Simulation summary

When the (1 0 0) face of Ga1 Pt1 Si1 (space group P4/nmm, No. 129) (10.3 Å film) is calculated with DFT-PBEsol, the surface energy is 1.3 J/m². When the (1 1 0) face of Au1 Ba1 S3 Sc1 (space group Cmcm, No. 63) (7.6 Å film) is calculated with DFT-PBEsol, the surface energy is 0.5 J/m².